{"formula": "IrRuW2O8", "sg": "Cmm2", "xc": "GGA-PBEsol", "volume [Å³ per atom]": 10.8}
{"formula": "LiPF4", "sg": "P-43m", "xc": "PET-MAD-S 1.6 (machine-learned potential)", "formation energy [eV per atom]": -2.17}
{"formula": "Pd3PtSi4", "sg": "Pm", "case": "(010) in-plane biaxial strain of +2.4%", "xc": "GGA-PBE", "density of states within about 0.2 eV of the Fermi level [states/eV per atom]": 0.287, "energy relative to the unstrained cell [meV/atom]": 7.837, "mean in-plane stress, positive in tension [GPa]": 3.111}
{"formula": "ZrSSe", "case": "2D slab", "xc": "HSEsol", "calculated band gap [eV]": 1.12}